Ti6Ga2C (titanium gallium carbide) (space group Fm-3m, cubic) / DFT (r2SCAN) / formation energy -0.53 eV/atom